Hf₃TiO₈ (P4̄m2), at 8 GPa by PBE => volume 10.6 Å³/atom
K₂NaCl₃ (P3̄m1) by PBE => volume 29.0 Å³/atom
CoRu₂ (Fm3̄m) by PBEsol => density of states within about 0.2 eV of the Fermi level 1.464 states/eV per atom, mean Fermi velocity 3.163 10⁵ m/s, spin polarisation near the Fermi level -13.20 %, largest spin moment on one atom 1.008 μB
Li₂FeSe₃ (C2/m) by PBEsol => energy of formation -0.68 eV/atom
TiOsP (P-62m), -3% biaxial strain in the (10-10) plane by vdW-DF2 => energy relative to the unstrained cell 29.93 meV/atom, mean in-plane stress, positive in tension -11.24 GPa
NbVN₂ (Pmm2) by MACE-MPA-0 (machine-learned potential) => volume 10.0 Å³/atom
HfWO₅ (I4mm), on the lattice of VWO5 by PBEsol => computed smallest direct gap 1.608 eV
InGaAlN₃ (Cc) by PBEsol => lattice constant a 9.831 Å, lattice constant b 5.660 Å, lattice constant c 5.274 Å, density 5.738 g/cm³, mean distance to the nearest neighbour 1.944 Å, β of the conventional cell 90.10 °
WMo₂ (Fmmm), +1% biaxial strain in the (100) plane by rev-vdW-DF2 => density of states within about 0.2 eV of the Fermi level 0.556 states/eV per atom, mean Fermi velocity 7.604 10⁵ m/s, energy relative to the unstrained cell 5.277 meV/atom, mean in-plane stress, positive in tension 5.301 GPa
cubic TaC by vdW-DF-cx (remark: without LO-TO splitting) => top optical phonon 557 cm-1
CuInW2O8 (P2), +1% uniaxial strain along [001] by PBEsol (remark: doubtful) => mean transverse strain -0.394 %
SnGeO₄ (Cmmm) by PBE => shear modulus (Hill average) 98.71 GPa, Young's modulus (Hill average) 252.0 GPa, Poisson's ratio (Hill average) 0.277, longitudinal speed of sound in a polycrystal 7.104 km/s, transverse speed of sound in a polycrystal 3.948 km/s
Li₂NbBiO₆ (R3̄) by PBE (remark: without LO-TO splitting) => top optical phonon 721 cm-1
FeTaSe₄, ultrathin sheet, +3.6% uniaxial strain along a shortest lattice vector, other dimensions held by PBEsol => density of states within about 0.2 eV of the Fermi level 0.305 states/eV per atom
GeSiO₄ (P4̄2₁m), +1.2% biaxial strain in the (100) plane by PET-OMat-S (machine-learned potential) => energy relative to the unstrained cell 3.669 meV/atom, mean in-plane stress, positive in tension 5.535 GPa
CaZnO₂ (I4₁/amd) by optB88-vdW => energy of formation -2.63 eV/atom